Calculated properties

| Compound | Symmetry | Method | Result |
|---|---|---|---|
| orthorhombic Ba2 Cl5 | Ibam | DFT (PBEsol) | volume 26.9 Å³ per atom |
| NbW | Fd-3m | DFT (PBEsol) | volume 16.4 Å³ per atom |
| orthorhombic Al2 O5 Zr1 | Cmcm | HSE06 hybrid DFT | calculated smallest direct gap 6.661 eV |
| SiC3N4 | Pm | HSE06 hybrid DFT | calculated band gap 2.64 eV |